GGA-PBE predicts that silver antimony sulfide (AgSbS2) (R-3m, #166) has a formation energy of -0.14 eV/atom. In experiments on AgSbS2 (phase not stated), the formation enthalpy is -103 kJ/mol, or -0.267 eV/atom (298 K, EMF).

PBE0@PBE gives LaYAl2O6 (P4/mmm, #123) a calculated band gap of 5.61 eV.

PBE+D3(BJ) gives InTaAs2Cl2 (Pm, #6) (+0.8% biaxial strain in the (001) plane) a volume of 26.0 Å³/atom.

GGA-PBE gives Hf3SiSe8 (C2/m, #12) a density of states within about 0.4 eV of the Fermi level of 0.229 states/eV per atom.

r²SCAN gives Al2BN3 (P6_3mc, #186) (at 12 GPa) a hole mass (harmonic mean over directions) of 0.890 m_e.

GGA-PBE gives ordered W0.5Mo0.5Co3 (P-6m2, #187) (+3% uniaxial strain along [11-20]) a density of states within about 0.2 eV of the Fermi level of 0.714 states/eV per atom, a spin polarisation near the Fermi level of -20.34 %, a largest spin moment on one atom of 0.395 μB, an energy relative to the unstrained cell of 10.92 meV/atom and a uniaxial stress, positive in tension of 9.863 GPa.

GGA-PBEsol gives ordered Ta0.5Nb0.5HfGe2 (Pmmm, #47) (-1.2% biaxial strain in the (001) plane) a density of states within about 0.2 eV of the Fermi level of 0.458 states/eV per atom, an energy relative to the unstrained cell of 2.705 meV/atom and a mean in-plane stress, positive in tension of -2.094 GPa.

revTPSS gives MnNiP (P-62m) (-3.6% biaxial strain in the (0001) plane) a net magnetic moment of 0.72 μB/atom.

PET-OMat-S (machine-learned potential) gives CdMnZnTe3 (Imm2) a volume of 32.5 Å³/atom.

GFN1-xTB (tight binding) predicts that ordered Hf0.25Ti0.75O2 (C2/m, #12) (+1.5% biaxial strain in the (100) plane) has a volume of 9.8 Å³/atom.

GGA-PBEsol predicts that niobium monosulfide (NbS) (P-6m2, #187) has a density of states within about 0.2 eV of the Fermi level of 0.595 states/eV per atom, a mean Fermi velocity of 5.865 10⁵ m/s, a shear modulus (Hill average) of 108.5 GPa, a Young's modulus (Hill average) of 275.6 GPa, an elastic constant C11 of 304.4 GPa and an elastic constant C12 of 123.6 GPa.

r²SCAN predicts that SrCaSn2O6 (P4/mmm) has a volume of 13.2 Å³/atom.

MACE-MPA-0 (machine-learned potential) predicts that In2GeSiO7 (Cm) (-0.75% biaxial strain in the (100) plane) has an energy relative to the unstrained cell of 0.877 meV/atom and a mean in-plane stress, positive in tension of -1.452 GPa.

RPBE predicts that ScTiC2 (R-3m, #166) (-1% uniaxial strain along [0001]) has a calculated band gap of 0.00 eV.

PBE+U predicts that Sr9Mg2Gd2Si10 (C2/m, #12) has a formation energy of -0.41 eV/atom.

GGA-PBEsol predicts that Ru2Pt (P6_3/mmc, #194) (on the lattice of Ru2Ni) has a resistivity times mean free path, ρλ (along c) of 4.800 10⁻¹⁶ Ω m².